[HSE06 ΔSCF on r²SCAN+rVV10 geometries] hydroxylated m-HfO2(001) at a bridging OH coverage of 7.6 nm⁻², F atom (bonded to Xe) of intact adsorbed XeF2, at a coverage of 0.95/nm² (remark: its lab check passed, but had no case like this; at best metastable, as a reacted form is lower; less sure, as electrons probably drifted into a level that the hole pulls down): binding energy E_b of the fluorine 1s level with respect to the vacuum level of the surface without adsorbates (calibrated to one measured line) = 690.41 eV
[HSE06-D3(BJ)//r²SCAN+rVV10 with a ωB97M-V cluster correction] α-quartz SiO2(0001) slab at a geminal hydroxyl coverage of 9.7 OH/nm², etch step (*O)2SiF2 + HCl(g) + NH3(g) → (*O)SiClF2 + *OH + NH3(g) (HCl breaking the Si-O back bond, with NH3 as the proton's relay), periodic slab with a lateral area of 1.44 nm² (remark: not checked against measurements; a better way to the gas may need less): desorption energy E_des of the volatile product = 0.51 eV